Calculated properties

Crystal & Space group & System & Method & Remark & Result \\
\hline
hydroxylated monoclinic ZrO$_{2}$(-111) surface (4.5 bridging OH/nm²) & - & surface O atom (bonded to 2 H and Zr; donating an H bond to F; 0.9 Å above the adsorbate-free surface's top heavy atom) beside reacted HF (split into F (on Zr) and H (on O)), coverage 0.75 × 10¹⁴ cm⁻² & r²SCAN+rVV10 & other products may be lower & shortest O–H bond length 0.97 angstrom; largest bonded O–H distance 0.99 angstrom; O–Zr bond length 2.32 angstrom; H-to-acceptor separation in the H bond donated to fluorine 1.66 angstrom \\
amorphous In-Ga oxide (In:Ga = 2:1) & - & Ga atom (bonded to 4 O; 3.52 Å from the defect) at interstitial H (charge -1; as a hydroxyl; nearest metals Ga at 2.3 Å, In at 2.6 Å, Ga at 2.7 Å, In at 3.0 Å and Ga at 3.5 Å) & HSE06 on r²SCAN geometries & such values missed their lab check; a learned potential made the glass; it may ionize in a larger cell; metals trap two of the electrons, and in HSE06 such forms are almost never as stable as charge +1; includes a lasting rearrangement of the glass & C_Q(⁷¹Ga) 33.2 MHz \\
a-SiO$_{2}$ surface at a coverage of 4.1 OH/nm² & - & band of the O-H stretch of weakly hydrogen-bonded OH bonded to Si (2 modes per cell) at the reacting site after the step O-H* + O-MoCl4* → (O)2MoCl3* + HCl (earlier: MoCl5 binds at O-H and loses Cl as HCl), in-plane cell area of 1.5 nm² & rev-vdW-DF2 & not checked against measurements; one small patch, and a learned potential made the glass; the product may have lower forms & IR intensity per cell from the dynamic dipole normal to the surface 130 km/mol \\
a shorted capacitor of polar (Pca21) Hf0.5Zr0.5O2 (001) between IrAl(110) electrodes & - & 8 cation planes thick, ordered alloy, CsCl-type IrAl strained to fit the film, abrupt single-domain model, polarization counted from cubic fluorite, polarized from bottom to top, with one O vacancy in the outermost layer at the bottom interface, one per 79 Å², neutral cell & r²SCAN+rVV10 & not checked against measurements & uncorrected vacancy formation energy referenced to O$_{2}$ at 0 K 3.46 eV; electrons transferred from defect to bottom-electrode atoms (Bader) 1.17; electron donation from the defect to the top electrode (TE) atoms by Bader partitioning 0.02 \\
scission by HF(aq) with H$_{3}$PO$_{4}$(aq) of the Si–N bond in the SiF$_{3}$-NHSiH$_{3}$ cluster model of SiN_x & - & 3 additional explicit water molecules, 1 M preassociated etchant, associative pathway & B3LYP-D4/C-PCM & this method missed its lab check; rough, as its top isn't a saddle; ωB97M-V's Si-N barriers are far below those from measured etch rates & ΔG at 25 °C from the lower to the upper of the two points defining the ωB97M-V barrier 62.8 kJ mol⁻¹ \\
Langmuir–Hinshelwood step RuOF$_{4}$* + SiH$_{3}$* → RuOF$_{3}$* + SiH$_{3}$F* on Ru(0001) & - & - & harmonic transition-state theory on r²SCAN+rVV10//rev-vdW-DF2 & the same calculation in rev-vdW-DF2 missed its lab check on barriers; only an estimate, as no saddle converged; a reactant or product has no intact minimum & 200 °C forward rate constant per site at unit coverages, log10(k/s⁻¹) 5.7; 300 °C forward rate constant per site at unit coverages, log10(k/s⁻¹) 7.0; 400 °C forward rate constant per site at unit coverages, log10(k/s⁻¹) 7.9 \\
the gas-phase dissociation dmamp⁺ (rearranged) → (CH3)2NCH2C(CH3)2 + O⁺ & - & parent molecule: 1-dimethylamino-2-methyl-2-propoxyl radical & ωB97M-V//ωB97X-D3(BJ) & not checked against measurements; unsure, as CCSD(T) disagrees & energy change on dissociation at 0 K 13.10 eV \\
gas-phase ion-pair formation e⁻ + Mg(OH)(OEt) → Mg(OH)⁻ + OEt⁺ (rearranged) + e⁻ & - & - & r²SCAN-D4//ωB97X-D3(BJ) & not checked against measurements & thermochemical threshold at 0 K 9.18 eV \\
gaseous N,N'-diisopropylacetamidine (HiPr-amd) & - & C atom (bonded to 2 N and C), isolated, in vacuum & HSE06 ΔSCF on r²SCAN+rVV10 geometries & - & E$_{B}$(C 1s) (E$_{vac}$ = 0, calibrated to one experimental line) 292.04 eV; C 1s CLS relative to C coordinated to 4 H in an isolated CH$_{4}$ molecule 1.20 eV \\
orthorhombic Hf$_{0.5}$Zr$_{0.5}$O$_{2}$ capacitor with TiN(111) electrodes and an excess of 5.6 oxygen atoms per nm² & - & added Cl atom (bonded to 3 Ti at 2.43 to 2.56 Å and 3 Zr at 2.52 to 3.10 Å; 1.6 Å into the orthorhombic Hf0.5Zr0.5O2 from the electrode's outer plane that the polarization points away from) at Cl on O's site (1.6 Å into the orthorhombic Hf0.5Zr0.5O2 from the electrode's outer plane that the polarization points away from) in a stack & DFT (r2SCAN) & one small model of the interface; the oxide has a head-to-head domain wall & Bader atomic charge Q$_{B}$(Cl) in the electronic ground state -0.82 e; number of electrons gained by the core-ionized atom in bands within ~1 eV of E$_{F}$ 0.05 \\
glassy In$_{2}$O$_{3}$ & - & O atom (bonded to 4 In; 3.67 Å from the defect) at an O vacancy (charge +2; the missing O was bonded to 4 In; nearest metals In at 2.1 Å, In at 2.2 Å, In at 2.9 Å, In at 3.0 Å and In at 3.9 Å) & LAK on r²SCAN geometries & such values missed their lab check; a learned potential made the glass & electric quadrupole coupling constant C_Q of the O-17 nucleus 3.29 MHz \\
electron-induced dipolar dissociation of gaseous RuCl₃Br into Br⁻ and RuCl₃⁺ & - & - & CCSD(T)//ωB97X-D3(BJ) & not checked against measurements; some of this molecule's thresholds have a large triples correction; a ground state's spin is unsure & thermochemical threshold at 0 K 8.19 eV \\
CuAl2 & I4/mcm & Ta on Al's site & optB86b-vdW on r²SCAN geometries & not checked against measurements & dissolution energy of Ta with elemental bulk Ta and Al as reference states 0.55 eV \\
BF$_{2}$/Mo(111) adsorption system & - & - & rev-vdW-DF2 & - & minimum bond length from adsorbed-species fluorine to surface molybdenum 2.42 angstrom; minimum bond length from adsorbed-species boron to surface molybdenum 2.22 angstrom; intra-adsorbate F–B bond length 1.39 angstrom \\
a 6-atom Pd cluster on Cu(100) & - & unreacted with the surface & r²SCAN+rVV10 & this method missed its lab check; a larger cell may hold a lower, longer shape & energy of the heaped or upright form less the flat-lying form 1.14 eV \\
Zr-Ir compound ZrIr & #63 & - & r²SCAN + Boltzmann transport & this method missed its lab check & phonon-limited electrical resistivity along a at 673 K 17.4 μΩ-cm; b-axis phonon-limited resistivity at 673 K 101 μΩ-cm; phonon-limited electrical resistivity along c at 673 K 34.2 μΩ-cm; phonon-limited electrical resistivity at 673 K, averaged over directions 31.0 μΩ-cm \\
2H-molybdenum disulfide & #194 & Au$_{\mathrm{Mo}}$ & G0W0@r²SCAN + r²SCAN+rVV10 relaxation energies & spin-orbit coupling matters here, and is left out; less sure for a partly filled d or f shell; a charge may not be stable; a lower state may be missing; not converged with the cell's size; not checked against measurements & charge-state transition level (-1/-2) referenced to the VBM 1.20 eV \\
Ta substituting for Al at the Σ3 (112)[1-10] symmetric tilt grain boundary in RuAl with the CsCl structure & - & 1 solute atom per 0.87 nm² & DFT (PBEsol) & not checked against measurements & change in ideal work of separation per segregant atom, Rice-Wang thermodynamic model, segregant remaining at its as-fractured site (negative if embrittling) 0.81 eV \\
H$_{2}$S adsorption on GaN(0001) covered by NH$_{2}$ on 0.75 and NH$_{3}$ on 0.25 of the top Ga atoms & - & non-dissociative adsorption, θ = 0.95 nm⁻² & r²SCAN+rVV10 & the slab has an unscreened polarization field & adsorption-induced deformation energy of the surface 0.02 eV; adsorbate strain energy (distortion/interaction analysis) 0.00 eV; interaction energy between the deformed adsorbate and the deformed surface -0.28 eV; nonlocal dispersion contribution to the adsorption energy -0.11 eV; change in zero-point energy upon adsorption 0.05 eV; highest harmonic ν̃ of the adsorbate 2681 1/cm \\
hydrogen interstitial (H_i) in amorphous InGaZnO$_{4}$ & - & structure 4, 168 atoms per cell & HISS & a learned potential made the glass; not checked against measurements & thermodynamic transition level (+1/-1) below E$_{C}$ (most favorable site per charge state, only hydride configurations at q = -1) -0.55 eV; (+1/-1) charge transition level below the conduction band minimum, between the most stable site of each charge state -0.43 eV \\
Ta(CH3)NCl2 adsorbed on N-terminated ε-TaN(10-11) & - & - & optB88-vdW//rev-vdW-DF2 & the same calculation in rev-vdW-DF2 missed its lab check & formation energy with Ta(s), CH$_{4}$(g), HCl(g), NH$_{3}$(g) and H$_{2}$(g) as reference species -5.57 eV \\
the gas-phase dissociative ionization e⁻ + NFCl → NF⁺ + Cl + 2 e⁻ & - & - & B2GP-PLYP-D3(BJ)//ωB97X-D3(BJ) & not checked against measurements & thermochemical threshold at 0 K 14.16 eV \\
amorphous TiO$_{2}$ (4.1 OH per nm²) with Ru(tmm)(CO)$_{3}$ chemisorbed as O-Ru(CO)$_{3}$(tmm·H)* via H transfer from O-H* to the tmm ligand & - & reaction Ru(CO)3(tmm·H)* + H2 → RuH(CO)3* + tmm·H2, 1.46 nm² surface unit cell, gas-phase pressure of 10 Pa & transition-state theory on ωB97M-V//r²SCAN+rVV10 & not checked against measurements; one patch of a glass that a learned potential made; with estimated vibrations & common logarithm of the forward reaction rate coefficient (per second, from the adsorbed state) at 250 °C -2.9 \\
amorphous oxide with a metal composition of In:Ga:Zn = 3:1:1 & - & O atom (bonded to 1 In and 3 Zn; 3.78 Å from the defect) at an O vacancy (charge 0; the missing O was bonded to 2 In and 1 Zn; nearest metals In at 1.7 Å, Zn at 1.8 Å, In at 1.9 Å, In at 3.3 Å and Zn at 3.3 Å) & DFT (r2SCAN) & such values missed their lab check; a learned potential made the glass; it may ionize in a larger cell; includes a lasting rearrangement of the glass; the sign means little, as η is near 1 & electric quadrupole coupling constant C_Q of the O-17 nucleus 2.49 MHz; asymmetry parameter η of the electric field gradient tensor 0.97 \\